When bis(2,4-dimethylpentadienyl)ruthenium adsorbed on clean Mo(110) surface (cell footprint 1.12 nm²) is calculated with r2SCAN+rVV10 (remark: the adsorbed molecule has a nearly broken bond), the nearest-neighbor distance from the molecule's Ru to surface Mo is 2.70 Å, the nearest-neighbor distance from the molecule's C to surface Mo is 2.27 Å, the nearest-neighbor distance from the molecule's H to surface Mo is 1.98 Å, the largest Ru-C bond stretch on adsorption is 61 % and the net QTAIM (Bader) charge of the adsorbed species is -2.31 e.